1. Ga3RhEu (space group No. 63): DFT (r2SCAN) volume 19 Å^3/atom